Calculated properties

| Formula | Symmetry | System | Theory | Remark | Result |
|---|---|---|---|---|---|
| monoclinic Ga4TeSe3 | Cm | +1.6% uniaxial deformation along [010] | rev-vdW-DF2 | - | hole effective mass (harmonic mean over directions) 0.150 m_e; strain energy per atom 1.440 meV atom⁻¹; uniaxial stress (+ tensile, − compressive) 1.131 GPa |
| trigonal Zn5CdSe4Te2 | P31m | +1.6% (0001) biaxial strain | PBEsol | - | hole effective mass (harmonic mean over directions) 0.199 m_e; strain energy per atom 4.072 meV atom⁻¹; average in-plane stress (tensile positive) 1.724 GPa |
| hexagonal silicon pyrophosphate | P63/m | +2% (0001) biaxial strain | LDA | doubtful | hole effective mass (harmonic mean over directions) 1.806 m_e |
| triclinic C5H6N2O5 | P-1 | - | MS1 | - | hole effective mass (harmonic mean over directions) 2.239 m_e |
| hexagonal BiCl5 | P63/mmc | - | MS0 | doubtful | hole effective mass (harmonic mean over directions) 4.721 m_e |
| triclinic C6Cl8O4 | P-1 | under an applied pressure of 3 GPa | rVV10 | doubtful | hole effective mass (harmonic mean over directions) 3.327 m_e |
| monoclinic In2Lu2SeS5 | Cm | - | r2SCAN+D3(BJ) | - | hole effective mass (harmonic mean over directions) 0.624 m_e |
| monoclinic C10H10O2S2 | C2/c | +0.75% (010) biaxial strain | r2SCAN+rVV10 | doubtful | hole effective mass (harmonic mean over directions) 3.353 m_e |